When the gas-phase dissociation TiCl(OEt) → Ti(OEt) + Cl is calculated with CCSD(T)//ωB97X-D3(BJ) (remark: not checked against measurements; a ground state's spin is unsure), the 0 K bond dissociation energy is 5.46 eV. When the gas-phase dissociation BCl(OEt) → BCl + OEt is calculated with ωB97M-V//ωB97X-D3(BJ) (remark: not checked against measurements; a structure keeps a stray imaginary mode), the 0 K bond dissociation energy is 3.99 eV. When gas-phase TeOF2 fragmenting into TeF2 and atomic oxygen is calculated with ωB97M-V//ωB97X-D3(BJ) (remark: not checked against measurements), the 0 K bond dissociation energy is 4.21 eV. When gas-phase Ta(SiH3)F4 fragmenting into Ta(SiH3)F3 and atomic fluorine is calculated with r2SCAN-D4//ωB97X-D3(BJ) (remark: not checked against measurements), the 0 K bond dissociation energy is 6.09 eV. We ran PBE0-D3(BJ)//ωB97X-D3(BJ) on the gas-phase dissociation GeCl2Br → GeCl2 + Br (remark: not checked against measurements) and found that its 0 K bond dissociation energy is 1.51 eV. We ran PBE0-D3(BJ)//ωB97X-D3(BJ) on the gas-phase dissociation CH2SiMe3 → CH3Si(CH)(CH3)2 + H (parent molecule: trimethylsilylmethyl radical) (remark: not checked against measurements) and found that its 0 K bond dissociation energy is 4.29 eV. We ran B2GP-PLYP-D3(BJ)//ωB97X-D3(BJ) on gas-phase GeBrI3 fragmenting into GeI3 and atomic bromine (remark: not checked against measurements) and found that its 0 K bond dissociation energy is 2.93 eV. When the gas-phase dissociation iPrOH → CH3CHOH + CH3 (parent molecule: isopropanol) is calculated with r2SCAN-D4//ωB97X-D3(BJ) (remark: not checked against measurements), the 0 K bond dissociation energy is 3.27 eV. We ran B2GP-PLYP-D3(BJ)//ωB97X-D3(BJ) on the gas-phase dissociation ZrMe(OMe) → ZrMe + OCH3 (remark: not checked against measurements; a ground state's spin is unsure; spin-contaminated) and found that its 0 K bond dissociation energy is 5.09 eV. We ran ωB97M-V//ωB97X-D3(BJ) on gas-phase SiCl2Br fragmenting into SiClBr and atomic chlorine (remark: not checked against measurements) and found that its 0 K bond dissociation energy is 2.73 eV. When gas-phase MoSCl fragmenting into MoCl and atomic sulfur is calculated with CCSD(T)//ωB97X-D3(BJ) (remark: not checked against measurements; some of this molecule's thresholds have a large triples correction), the 0 K bond dissociation energy is 4.50 eV. We ran CCSD(T)//ωB97X-D3(BJ) on the gas-phase dissociation AsS2 → AsS + S (remark: not checked against measurements) and found that its 0 K bond dissociation energy is 2.53 eV. When the gas-phase dissociation VOBr2 → VBr2 + O is calculated with PBE0-D3(BJ)//ωB97X-D3(BJ) (remark: not checked against measurements), the 0 K bond dissociation energy is 5.50 eV. We ran CCSD(T)//ωB97X-D3(BJ) on the gas-phase dissociation ZnEtF → ZnF + C2H5 (remark: not checked against measurements) and found that its 0 K bond dissociation energy is 3.14 eV. We ran B2GP-PLYP-D3(BJ)//ωB97X-D3(BJ) on the gas-phase dissociation GeCl4(PMe3) → GeCl3(PMe3) + Cl (remark: not checked against measurements) and found that its 0 K bond dissociation energy is 3.21 eV. We ran CCSD(T)//ωB97X-D3(BJ) on the gas-phase dissociation cyclopentanone → C5H7O (SMILES O=C1[CH]CCC1) + H (remark: not checked against measurements) and found that its 0 K bond dissociation energy is 3.91 eV. When the gas-phase dissociation TiMe4 → TiMe3 + CH3 is calculated with CCSD(T)//ωB97X-D3(BJ) (remark: not checked against measurements), the 0 K bond dissociation energy is 2.78 eV. When the gas-phase dissociation SiCl3(OCH2CF3) → SiCl2(OCH2CF3) + Cl is calculated with PBE0-D3(BJ)//ωB97X-D3(BJ) (remark: not checked against measurements), the 0 K bond dissociation energy is 4.67 eV. When the gas-phase dissociation SiH3(nBu) → SiH3 + nBu is calculated with r2SCAN-D4//ωB97X-D3(BJ) (remark: not checked against measurements), the 0 K bond dissociation energy is 3.27 eV. We ran B2GP-PLYP-D3(BJ)//ωB97X-D3(BJ) on the gas-phase dissociation HfF4(CO) → HfF4 + CO (remark: not checked against measurements) and found that its 0 K bond dissociation energy is 0.34 eV. When the gas-phase dissociation BMe2(OSiH3) → BMe2 + SiH3O is calculated with r2SCAN-D4//ωB97X-D3(BJ) (remark: not checked against measurements), the 0 K bond dissociation energy is 6.08 eV. We ran B2GP-PLYP-D3(BJ)//ωB97X-D3(BJ) on the gas-phase dissociation ZnCl(NEtMe) → ZnCl + NEtMe (remark: not checked against measurements) and found that its 0 K bond dissociation energy is 2.91 eV. We ran PBE0-D3(BJ)//ωB97X-D3(BJ) on the gas-phase dissociation MgH(OEt) → Mg(OEt) + H (remark: not checked against measurements) and found that its 0 K bond dissociation energy is 2.78 eV. When the gas-phase dissociation Se(SiH3) → Se + SiH3 is calculated with ωB97M-V//ωB97X-D3(BJ) (remark: not checked against measurements), the 0 K bond dissociation energy is 3.19 eV. We ran PBE0-D3(BJ)//ωB97X-D3(BJ) on the gas-phase dissociation SH(NEt2) → S(NEt2) + H (remark: not checked against measurements) and found that its 0 K bond dissociation energy is 2.77 eV. When the gas-phase dissociation Ta(NtBu)(NEt2) → Ta(NtBu) + NEt2 is calculated with PBE0-D3(BJ)//ωB97X-D3(BJ) (remark: not checked against measurements), the 0 K bond dissociation energy is 3.69 eV. When the gas-phase dissociation TeCl(SMe) → TeCl + SMe is calculated with PBE0-D3(BJ)//ωB97X-D3(BJ) (remark: not checked against measurements), the 0 K bond dissociation energy is 2.25 eV. We ran ωB97M-V//ωB97X-D3(BJ) on the gas-phase dissociation BCl2(StBu) → BCl(StBu) + Cl (remark: not checked against measurements) and found that its 0 K bond dissociation energy is 5.02 eV. When the gas-phase dissociation CH3C≡CH → CH2C≡CH + H (parent molecule: propyne) is calculated with CCSD(T)//ωB97X-D3(BJ) (remark: not checked against measurements), the 0 K bond dissociation energy is 3.89 eV. When gas-phase Ir(O)H fragmenting into IrH and atomic oxygen is calculated with B2GP-PLYP-D3(BJ)//ωB97X-D3(BJ) (remark: not checked against measurements), the 0 K bond dissociation energy is 4.85 eV. When the gas-phase dissociation dmp → (CH3)2NCH2CH2CH + H (parent molecule: 3-dimethylaminopropyl radical) is calculated with CCSD(T)//ωB97X-D3(BJ) (remark: not checked against measurements; a ground state's spin is unsure), the 0 K bond dissociation energy is 4.60 eV. We ran B2GP-PLYP-D3(BJ)//ωB97X-D3(BJ) on the gas-phase dissociation SbMe2(NHMe) → SbMe(NHMe) + CH3 (remark: not checked against measurements) and found that its 0 K bond dissociation energy is 2.38 eV.